Relaxed structures from a DFT study of P on In's site in InP (F-43m)

They can include metastable forms, forms that only their symmetry keeps from distorting, and reference structures, such as a clean host or a free molecule. Many lattices were held, and may come from another functional. Learned potentials proposed many of the starting structures, and made any amorphous part.

A supercell with the defect (31 In and 33 P atoms, charge +1, net moment 1 μB), relaxed in r2SCAN:
64
Lattice="0 0 11.8134 0 11.8135 0 -11.8135 0 0" pbc="T T T"
In -5.902 5.897 0.004
In -2.953 8.855 0.014
In -11.81 11.802 0.006
P -10.342 1.494 1.486
P -4.426 1.467 1.481
P -7.407 4.432 1.486
P -1.477 4.424 1.455
P -10.334 7.381 1.456
P -4.39 7.361 1.515
P -7.375 10.33 1.481
P -1.459 10.292 1.518
In -8.855 0.011 2.939
In -5.923 2.945 2.939
In -0.033 2.966 2.952
In -2.917 5.846 2.989
In -8.877 5.936 2.953
In -11.756 8.82 2.992
In -5.893 8.854 2.953
In -2.954 11.796 2.953
P -7.402 1.492 4.438
P -1.48 1.473 4.427
P -4.451 4.424 4.43
P -7.384 7.383 4.427
P -4.39 10.292 4.447
P -10.333 10.355 4.431
P -10.463 4.551 4.492
P -1.299 7.202 4.607
In -0.005 0.01 5.902
In -8.898 2.987 5.911
In -2.955 2.966 5.875
P -11.792 5.879 5.929
In -5.919 5.91 5.901
In -8.875 8.858 5.876
In -5.901 11.804 5.91
In -2.916 8.821 5.963
P -1.415 4.551 7.259
P -10.46 7.317 7.259
P -10.345 1.484 7.376
P -4.42 1.493 7.378
P -7.393 4.435 7.374
P -4.45 7.381 7.386
P -7.405 10.325 7.38
P -1.476 10.354 7.386
In -11.809 2.988 8.823
In -8.897 5.899 8.823
In -2.955 5.935 8.844
In -0.03 8.856 8.843
In -8.866 0.009 8.856
In -2.966 0.011 8.865
In -5.918 2.954 8.851
In -5.92 8.872 8.866
P -7.385 1.477 10.336
P -1.467 1.492 10.318
P -10.346 4.436 10.327
P -4.422 4.43 10.313
P -7.401 7.372 10.318
P -1.48 7.383 10.336
P -10.34 10.323 10.315
P -4.426 10.331 10.345
In -5.909 0 11.812
In -2.968 2.945 11.797
In -8.869 2.956 11.803
In -0.006 5.911 11.801
In -8.854 8.871 11.799

A supercell with the defect (31 In and 33 P atoms, charge +1, net moment 1 μB), relaxed in HSE06:
64
Lattice="0 0 11.8134 0 11.8135 0 -11.8135 0 0" pbc="T T T"
In -5.908 -0.001 -0.001
In -5.9 5.896 0.005
In -2.953 8.854 0.013
In -11.81 11.803 0.008
P -10.342 1.495 1.486
P -4.426 1.468 1.48
P -7.406 4.43 1.485
P -1.477 4.423 1.455
P -10.333 7.381 1.456
P -4.39 7.36 1.515
P -7.375 10.33 1.482
P -1.459 10.292 1.518
In -8.854 0.012 2.94
In -5.923 2.944 2.94
In -0.033 2.966 2.952
In -2.917 5.843 2.99
In -8.875 5.936 2.953
In -11.755 8.82 2.991
In -5.892 8.852 2.954
In -2.954 11.796 2.953
P -7.402 1.492 4.44
P -1.481 1.475 4.425
P -4.453 4.424 4.43
P -7.385 7.383 4.428
P -4.39 10.292 4.447
P -10.335 10.355 4.43
P -10.463 4.552 4.493
P -1.299 7.201 4.607
In -0.006 0.011 5.901
In -8.897 2.988 5.913
In -2.955 2.966 5.873
P -11.79 5.879 5.929
In -5.919 5.91 5.903
In -8.876 8.859 5.875
In -5.899 11.802 5.91
In -2.915 8.821 5.965
P -1.414 4.552 7.256
P -10.462 7.318 7.258
P -10.346 1.485 7.375
P -4.421 1.494 7.378
P -7.394 4.437 7.375
P -4.451 7.382 7.386
P -7.405 10.325 7.38
P -1.476 10.355 7.386
In -11.808 2.988 8.822
In -8.897 5.899 8.824
In -2.954 5.937 8.843
In -0.032 8.857 8.844
In -8.867 0.007 8.855
In -2.967 0.012 8.866
In -5.919 2.954 8.851
In -5.922 8.871 8.867
P -7.385 1.475 10.335
P -1.466 1.492 10.317
P -10.346 4.436 10.326
P -4.421 4.43 10.312
P -7.402 7.371 10.319
P -1.479 7.383 10.336
P -10.341 10.324 10.316
P -4.426 10.33 10.345
In -2.966 2.944 11.796
In -8.868 2.955 11.801
In -0.005 5.91 11.802
In -8.853 8.872 11.799

A supercell with the defect (31 In and 33 P atoms, charge +1, net moment 1 μB), relaxed in PBEsol:
64
Lattice="0 0 11.8134 0 11.8135 0 -11.8135 0 0" pbc="T T T"
In -5.899 5.889 0.007
In -2.954 8.855 0.014
In -11.806 11.801 0.008
P -10.343 1.496 1.489
P -4.428 1.469 1.479
P -7.413 4.43 1.487
P -1.477 4.422 1.453
P -10.334 7.382 1.455
P -4.391 7.359 1.514
P -7.375 10.33 1.481
P -1.461 10.293 1.517
In -8.853 0.012 2.94
In -5.927 2.944 2.938
In -0.033 2.969 2.957
In -2.916 5.844 2.99
In -8.878 5.938 2.958
In -11.757 8.82 2.992
In -5.891 8.853 2.953
In -2.956 11.797 2.952
P -7.402 1.491 4.442
P -1.481 1.472 4.426
P -4.454 4.422 4.428
P -7.381 7.383 4.428
P -4.391 10.294 4.447
P -10.333 10.355 4.43
P -10.468 4.559 4.5
P -1.303 7.204 4.604
In -0.004 0.01 5.901
In -8.899 2.989 5.912
In -2.952 2.968 5.873
P -11.792 5.879 5.93
In -5.917 5.909 5.902
In -8.877 8.853 5.876
In -5.9 11.8 5.915
In -2.915 8.82 5.963
P -1.408 4.558 7.251
P -10.467 7.309 7.252
P -10.344 1.483 7.376
P -4.418 1.495 7.378
P -7.392 4.436 7.375
P -4.451 7.383 7.387
P -7.409 10.323 7.381
P -1.476 10.356 7.386
In -11.809 2.989 8.821
In -8.896 5.9 8.824
In -2.949 5.939 8.843
In -0.03 8.855 8.841
In -8.865 0.008 8.857
In -2.966 0.013 8.866
In -5.918 2.953 8.85
In -5.923 8.873 8.868
P -7.385 1.477 10.336
P -1.465 1.492 10.318
P -10.345 4.435 10.326
P -4.419 4.43 10.308
P -7.399 7.37 10.321
P -1.477 7.385 10.337
P -10.34 10.323 10.313
P -4.426 10.331 10.345
In -5.909 0 11.811
In -2.969 2.944 11.794
In -8.87 2.953 11.802
In -0.005 5.909 11.801
In -8.853 8.872 11.798

A supercell with the defect (31 In and 33 P atoms, charge +1, net moment 1 μB), relaxed in RPBE:
64
Lattice="0 0 11.8134 0 11.8135 0 -11.8135 0 0" pbc="T T T"
In -5.908 0 -0.001
In -5.9 5.894 0.006
In -2.953 8.853 0.014
In -11.809 11.801 0.008
P -10.342 1.495 1.488
P -4.425 1.468 1.48
P -7.411 4.43 1.486
P -1.478 4.424 1.454
P -10.333 7.382 1.456
P -4.39 7.359 1.517
P -7.374 10.33 1.482
P -1.458 10.289 1.519
In -8.853 0.012 2.94
In -5.925 2.944 2.938
In -0.032 2.968 2.955
In -2.913 5.849 2.994
In -8.878 5.935 2.957
In -11.761 8.815 2.996
In -5.893 8.853 2.954
In -2.954 11.795 2.952
P -7.401 1.491 4.443
P -1.481 1.473 4.426
P -4.453 4.424 4.429
P -7.384 7.383 4.429
P -4.388 10.29 4.448
P -10.335 10.355 4.43
P -10.472 4.561 4.5
P -1.294 7.196 4.612
In -0.005 0.011 5.901
In -8.9 2.992 5.907
In -2.952 2.968 5.875
P -11.787 5.875 5.933
In -5.919 5.909 5.903
In -8.879 8.854 5.877
In -5.898 11.799 5.913
In -2.911 8.816 5.959
P -1.407 4.561 7.247
P -10.472 7.308 7.249
P -10.346 1.487 7.374
P -4.418 1.495 7.378
P -7.395 4.437 7.374
P -4.451 7.383 7.386
P -7.409 10.324 7.381
P -1.476 10.355 7.386
In -5.919 2.955 8.85
In 0.001 2.993 8.819
In -8.9 5.904 8.82
In -2.95 5.936 8.841
In -0.03 8.855 8.842
In -8.868 0.011 8.854
In -2.967 0.013 8.867
In -5.923 8.873 8.867
P -7.384 1.476 10.336
P -1.463 1.493 10.317
P -10.345 4.437 10.325
P -4.42 4.431 10.309
P -7.402 7.37 10.319
P -1.478 7.383 10.337
P -10.341 10.324 10.313
P -4.424 10.33 10.346
In -2.968 2.945 11.794
In -8.87 2.955 11.801
In -0.004 5.909 11.802
In -8.853 8.873 11.799
